LDA run on In2AsSb (P3m1), (11-20) surface, 4.4 Å film finished: ionization energy = 5.29 eV
LDA run on zinc-blende AlP (F-43m), (110) surface, 7.7 Å film finished: ionization energy = 5.92 eV
PBEsol+D3 run on BiSbTe3 (C2/m, #12), nanosheet, 1 layer finished: ionization energy = 5.00 eV
PBEsol run on zinc blende boron antimonide (110) surface, 7.5 Å film finished: ionization energy = 4.78 eV
LDA run on GeSeSn2Te2 (11-20) surface (P3m1, #156), 4.3 Å film finished: ionization energy = 4.81 eV
r2SCAN run on BiPb3Sb5Te12, nanosheet finished: ionization energy = 5.32 eV
PBE+D3(BJ) run on In6SSe5 (Cm, #8), nanosheet, 2 layers (remark: doubtful) finished: ionization energy = 5.65 eV
r2SCAN run on chalcopyrite magnesium silicon nitride (110) surface, 9.8 Å film finished: ionization energy = 5.54 eV
PBEsol run on ilmenite-type LiNbO3 (R-3), (0001) surface, 9.4 Å film finished: ionization energy = 6.78 eV
LDA run on Bi4GeSnTe8 (P-1, #2), nanosheet, 1 layer finished: ionization energy = 5.23 eV
r2SCAN run on zinc blende hafnium monocarbide (110) surface (F-43m, #216), 3.5 Å film finished: ionization energy = 3.85 eV
HSEsol run on As2GePb (Cm, #8), nanosheet, 2 layers finished: ionization energy = 5.01 eV
PBE run on stishovite (silicon dioxide) (P42/mnm, #136), (001) facet, 5.3 Å film finished: ionization energy = 7.85 eV; vs experiment: SiO2 (amorphous): ionisation energy = 9.4 eV
PBE run on β-NOTa (001) surface, 5.1 Å film finished: ionization energy = 6.83 eV
PBEsol run on PdPtS2 (100) surface (P2/m, #10), 9.2 Å film finished: ionization energy = 5.45 eV
PBE run on orthorhombic lanthanum scandate (001) surface (Pnma, #62), 5.6 Å film finished: ionization energy = 5.51 eV
LDA run on GaAlP2 (P3m1), (11-20) surface, 9.6 Å film finished: ionization energy = 5.78 eV
PBE run on cristobalite-type boron arsenate (100) surface, 6.9 Å film finished: ionization energy = 7.02 eV
PBEsol run on Al3GaN4 (11-20) surface (P3m1, #156), 6.3 Å film finished: ionization energy = 5.89 eV
HSE06@PBE run on MoSeTe (P3m1, #156), nanosheet, 2 layers finished: ionization energy = 4.37 eV
r2SCAN run on Bi2InSbTe6, nanosheet (remark: doubtful) finished: ionization energy = 5.53 eV
PBE run on w-boron nitride (11-20) surface (P63mc, #186), 8.9 Å film finished: ionization energy = 6.62 eV
PBE run on AlInP2 (100) surface (Pmn21, #31), 6.0 Å film finished: ionization energy = 5.44 eV
PBE run on tantala (Ta2O5) (Cmmm, #65), (010) facet, 6.5 Å film finished: ionization energy = 5.58 eV
PBEsol run on P4Sr3 (010) surface (Fdd2, #43), 4.3 Å film finished: ionization energy = 3.29 eV
r2SCAN run on GeSnTe2 (010) surface (Cm, #8), 8.6 Å film finished: ionization energy = 4.55 eV
PBE run on GaInPSb (R3m), (11-20) surface, 6.4 Å film finished: ionization energy = 4.83 eV
HSE06@PBE run on SSeSn (Cm, #8), nanosheet, 1 layer (remark: doubtful) finished: ionization energy = 6.61 eV
BLYP run on sodium niobium oxide (NaNbO3) (R3c, #161), (11-20) facet, 5.5 Å film finished: ionization energy = 5.40 eV
PBEsol run on magnesium acetylide (MgC2) (I4/mmm, #139), (001) facet, 14.1 Å film finished: ionization energy = 6.62 eV
PBE0@PBE run on zinc blende silicon carbide (110) surface, 9.3 Å film, hydrogen-capped finished: ionization energy = 6.05 eV
PBE run on GeHfN2O (010) surface (Cc, #9), 6.2 Å film finished: ionization energy = 4.98 eV